rSCAN predicts that CrTiHfN3 (space group Imm2) (+2% (001) biaxial strain, out-of-plane dimension fixed) has a calculated bandgap energy of 0.0 eV.